alpha-Ga2O3, phosphorus on the oxygen site, q = +5, P relaxed into a vacancy–P_i-like complex, phonon–electron scattering omitted, n_def = 1 × 10^20 cm^-3; PBEsol (partly with r2SCAN force constants) + T-matrix and Boltzmann transport (remark: the same calculation in r2SCAN missed its lab check on dopants that give free carriers); mode-averaged phonon scattering rate at 1.5 THz due solely to defect-induced mass disorder 0.012 ns⁻¹; mode-averaged phonon scattering rate at 2 THz due solely to defect-induced mass disorder 0.036 ns⁻¹; mode-averaged phonon scattering rate at 3 THz due solely to defect-induced mass disorder 0.18 ns⁻¹; mode-averaged phonon scattering rate at 4 THz due solely to defect-induced mass disorder 0.37 ns⁻¹; mode-averaged phonon scattering rate at 6 THz due solely to defect-induced mass disorder 0.46 ns⁻¹; mode-averaged phonon scattering rate at 8 THz due solely to defect-induced mass disorder 12 ns⁻¹
β-Si3N4, zinc on the silicon site, charge q = 0, 2S = 2, n_def = 1×10²⁰ cm⁻³; r2SCAN + T-matrix and Boltzmann transport (remark: this method missed its lab check; leaves out scattering by the defect's spin or reorientation; this method makes the pure crystal's conductivity far too high; the force constants are rough; sensitive to a small gap between the defect's levels); mode-averaged phonon scattering rate at 2 THz due solely to defect-induced mass disorder 0.25 ns⁻¹; mode-averaged phonon scattering rate at 3 THz due solely to defect-induced mass disorder 2.0 ns⁻¹; mode-averaged phonon scattering rate at 4 THz due solely to defect-induced mass disorder 5.9 ns⁻¹; mode-averaged phonon scattering rate at 6 THz due solely to defect-induced mass disorder 58 ns⁻¹; mode-averaged phonon scattering rate at 8 THz due solely to defect-induced mass disorder 65 ns⁻¹; mode-averaged phonon scattering rate at 12 THz due solely to defect-induced mass disorder 45 ns⁻¹
wurtzite ZnO, chromium on the zinc site, q = +2, S = 2/2, without phonon–carrier scattering, n_def = 1×10²⁰ cm⁻³; PBEsol (partly with r2SCAN force constants) + T-matrix and Boltzmann transport (remark: the same calculation in r2SCAN missed its lab check on dopants that give free carriers; leaves out scattering by the defect's spin or reorientation); mode-averaged phonon scattering rate at 1.5 THz due solely to defect-induced mass disorder 0.042 ns⁻¹; mode-averaged phonon scattering rate at 2 THz due solely to defect-induced mass disorder 0.15 ns⁻¹; mode-averaged phonon scattering rate at 3 THz due solely to defect-induced mass disorder 2.0 ns⁻¹; mode-averaged phonon scattering rate at 4 THz due solely to defect-induced mass disorder 3.9 ns⁻¹
zinc-blende BP (space group F-43m), La on B's site, charge +1, 1 unpaired electron, La relaxed off the site, no free-carrier scattering, 1e20 defects/cm³; HSE06 (partly with r2SCAN force constants) + T-matrix and Boltzmann transport (remark: the same calculation in r2SCAN missed its lab check on dopants that give free carriers; leaves out scattering by the defect's spin or reorientation; rough, as its electronic state depends on the k-points); mode-averaged phonon scattering rate at 1.5 THz due solely to defect-induced mass disorder 0.73 ns⁻¹; mode-averaged phonon scattering rate at 2 THz due solely to defect-induced mass disorder 2.9 ns⁻¹; mode-averaged phonon scattering rate at 3 THz due solely to defect-induced mass disorder 35 ns⁻¹; mode-averaged phonon scattering rate at 4 THz due solely to defect-induced mass disorder 540 ns⁻¹; mode-averaged phonon scattering rate at 6 THz due solely to defect-induced mass disorder 100 ns⁻¹; mode-averaged phonon scattering rate at 8 THz due solely to defect-induced mass disorder 74 ns⁻¹
zinc-blende ZnSe, nitrogen on the selenium site, q = -1, defect density 1×10²⁰ cm⁻³, without phonon-carrier scattering; PBEsol (partly with r2SCAN force constants) + T-matrix and Boltzmann transport (remark: the same calculation in r2SCAN missed its lab check on dopants that give free carriers); mode-averaged phonon scattering rate at 0.5 THz due solely to defect-induced mass disorder 0.018 ns⁻¹; mode-averaged phonon scattering rate at 1 THz due solely to defect-induced mass disorder 0.33 ns⁻¹; mode-averaged phonon scattering rate at 1.5 THz due solely to defect-induced mass disorder 2.2 ns⁻¹; mode-averaged phonon scattering rate at 2 THz due solely to defect-induced mass disorder 11 ns⁻¹; mode-averaged phonon scattering rate at 3 THz due solely to defect-induced mass disorder 25 ns⁻¹
B3 AlSb, lanthanum on the aluminum site, 1×10²⁰ cm⁻³ neutral defects, lanthanum relaxed off-site into a vacancy–interstitial-like configuration; PBEsol (partly with r2SCAN force constants) + T-matrix and Boltzmann transport (remark: the same calculation in r2SCAN missed its lab check); mode-averaged phonon scattering rate at 0.5 THz due solely to defect-induced mass disorder 0.080 ns⁻¹; mode-averaged phonon scattering rate at 1 THz due solely to defect-induced mass disorder 3.0 ns⁻¹; mode-averaged phonon scattering rate at 1.5 THz due solely to defect-induced mass disorder 51 ns⁻¹; mode-averaged phonon scattering rate at 2 THz due solely to defect-induced mass disorder 22 ns⁻¹; mode-averaged phonon scattering rate at 3 THz due solely to defect-induced mass disorder 6.2 ns⁻¹
ZnInGaO4 (space group R3m, rhombohedral), platinum on the gallium site, 1×10²⁰ cm⁻³ of off-center platinum in the -1 charge state, ordered host model, no scattering by free electrons or holes; PBEsol (partly with r2SCAN force constants) + T-matrix and Boltzmann transport (remark: the same calculation in r2SCAN missed its lab check on dopants that give free carriers; the real, disordered material conducts heat much less well); mode-averaged phonon scattering rate at 0.5 THz due solely to defect-induced mass disorder 0.022 ns⁻¹; mode-averaged phonon scattering rate at 1 THz due solely to defect-induced mass disorder 0.40 ns⁻¹; mode-averaged phonon scattering rate at 1.5 THz due solely to defect-induced mass disorder 2.8 ns⁻¹; mode-averaged phonon scattering rate at 2 THz due solely to defect-induced mass disorder 11 ns⁻¹; mode-averaged phonon scattering rate at 3 THz due solely to defect-induced mass disorder 29 ns⁻¹; mode-averaged phonon scattering rate at 4 THz due solely to defect-induced mass disorder 36 ns⁻¹
w-InN, lanthanum on the indium site, neutral charge state, defect density 1×10²⁰ cm⁻³; r2SCAN + T-matrix and Boltzmann transport (remark: this method missed its lab check); mode-averaged phonon scattering rate at 0.5 THz due solely to defect-induced mass disorder 0.00091 ns⁻¹; mode-averaged phonon scattering rate at 1 THz due solely to defect-induced mass disorder 0.016 ns⁻¹; mode-averaged phonon scattering rate at 1.5 THz due solely to defect-induced mass disorder 0.094 ns⁻¹; mode-averaged phonon scattering rate at 2 THz due solely to defect-induced mass disorder 0.42 ns⁻¹; mode-averaged phonon scattering rate at 3 THz due solely to defect-induced mass disorder 3.7 ns⁻¹; mode-averaged phonon scattering rate at 4 THz due solely to defect-induced mass disorder 3.4 ns⁻¹
bixbyite In2O3, silicon on the oxygen site, q = +4, Si relaxed into a vacancy–Si_i-like complex, phonon–electron scattering omitted, n_def = 1 × 10^20 cm^-3; HSE06 (partly with r2SCAN force constants) + T-matrix and Boltzmann transport (remark: the same calculation in r2SCAN missed its lab check on dopants that give free carriers); mode-averaged phonon scattering rate at 0.5 THz due solely to defect-induced mass disorder 0.00016 ns⁻¹; mode-averaged phonon scattering rate at 1 THz due solely to defect-induced mass disorder 0.0025 ns⁻¹; mode-averaged phonon scattering rate at 1.5 THz due solely to defect-induced mass disorder 0.012 ns⁻¹; mode-averaged phonon scattering rate at 2 THz due solely to defect-induced mass disorder 0.038 ns⁻¹; mode-averaged phonon scattering rate at 3 THz due solely to defect-induced mass disorder 0.15 ns⁻¹; mode-averaged phonon scattering rate at 4 THz due solely to defect-induced mass disorder 0.18 ns⁻¹
4H-SiC, scandium on the carbon site, 4H polytype, Sc on the hexagonal C site and relaxed off it, resembling an interstitial next to a vacancy, q = +3, 2 unpaired electrons, carrier scattering excluded, 1e20 defects/cm³; PBEsol (partly with r2SCAN force constants) + T-matrix and Boltzmann transport (remark: the same calculation in r2SCAN missed its lab check on dopants that give free carriers; leaves out scattering by the defect's spin or reorientation; from a small supercell, whose images affect the defect strongly); mode-averaged phonon scattering rate at 2 THz due solely to defect-induced mass disorder 0.12 ns⁻¹; mode-averaged phonon scattering rate at 3 THz due solely to defect-induced mass disorder 0.70 ns⁻¹; mode-averaged phonon scattering rate at 4 THz due solely to defect-induced mass disorder 2.7 ns⁻¹; mode-averaged phonon scattering rate at 6 THz due solely to defect-induced mass disorder 30 ns⁻¹; mode-averaged phonon scattering rate at 8 THz due solely to defect-induced mass disorder 80 ns⁻¹; mode-averaged phonon scattering rate at 12 THz due solely to defect-induced mass disorder 36 ns⁻¹
cubic ZnTe, phosphorus on the zinc site, q = +1, defect density 1×10²⁰ cm⁻³, without phonon-carrier scattering; r2SCAN + T-matrix and Boltzmann transport (remark: this method missed its lab check on dopants that give free carriers); mode-averaged phonon scattering rate at 0.5 THz due solely to defect-induced mass disorder 0.0065 ns⁻¹; mode-averaged phonon scattering rate at 1 THz due solely to defect-induced mass disorder 0.16 ns⁻¹; mode-averaged phonon scattering rate at 1.5 THz due solely to defect-induced mass disorder 2.1 ns⁻¹; mode-averaged phonon scattering rate at 2 THz due solely to defect-induced mass disorder 8.2 ns⁻¹
wurtzite AlN, tantalum on the aluminum site, net charge +1, 1 unpaired e⁻, 1E20 defects/cc, free-carrier scattering omitted; PBEsol (partly with r2SCAN force constants) + T-matrix and Boltzmann transport (remark: the same calculation in r2SCAN missed its lab check on dopants that give free carriers; leaves out scattering by the defect's spin or reorientation; from a small supercell, whose images affect the defect strongly; the force constants are rough; sensitive to a small gap between the defect's levels); mode-averaged phonon scattering rate at 2 THz due solely to defect-induced mass disorder 8.6 ns⁻¹; mode-averaged phonon scattering rate at 3 THz due solely to defect-induced mass disorder 170 ns⁻¹; mode-averaged phonon scattering rate at 4 THz due solely to defect-induced mass disorder 430 ns⁻¹; mode-averaged phonon scattering rate at 6 THz due solely to defect-induced mass disorder 73 ns⁻¹; mode-averaged phonon scattering rate at 8 THz due solely to defect-induced mass disorder 65 ns⁻¹; mode-averaged phonon scattering rate at 12 THz due solely to defect-induced mass disorder 72 ns⁻¹
zinc-blende AlP (space group F-43m), La on Al's site, neutral, 1e20 defects/cm³; HSE06 (partly with r2SCAN force constants) + T-matrix and Boltzmann transport (remark: the same calculation in r2SCAN missed its lab check; from a small supercell, whose images affect the defect strongly); mode-averaged phonon scattering rate at 1 THz due solely to defect-induced mass disorder 0.76 ns⁻¹; mode-averaged phonon scattering rate at 1.5 THz due solely to defect-induced mass disorder 6.5 ns⁻¹; mode-averaged phonon scattering rate at 2 THz due solely to defect-induced mass disorder 58 ns⁻¹; mode-averaged phonon scattering rate at 3 THz due solely to defect-induced mass disorder 160 ns⁻¹; mode-averaged phonon scattering rate at 4 THz due solely to defect-induced mass disorder 68 ns⁻¹; mode-averaged phonon scattering rate at 6 THz due solely to defect-induced mass disorder 59 ns⁻¹
zinc-blende InAs (space group F-43m, cubic), lead on the indium site, q = +1, defect density 1×10²⁰ cm⁻³, without phonon-carrier scattering; r2SCAN + T-matrix and Boltzmann transport (remark: this method missed its lab check on dopants that give free carriers; the host's gap nearly or wholly closes in this functional); mode-averaged phonon scattering rate at 0.5 THz due solely to defect-induced mass disorder 0.047 ns⁻¹; mode-averaged phonon scattering rate at 1 THz due solely to defect-induced mass disorder 2.4 ns⁻¹; mode-averaged phonon scattering rate at 1.5 THz due solely to defect-induced mass disorder 25 ns⁻¹; mode-averaged phonon scattering rate at 2 THz due solely to defect-induced mass disorder 11 ns⁻¹